{"formula": "ordered Rb₀.₅Li₀.₅Br", "sg": "No. 71", "case": "uniaxial [100] strain of -1.5%", "xc": "HSE", "computed band gap [eV]": 5.5}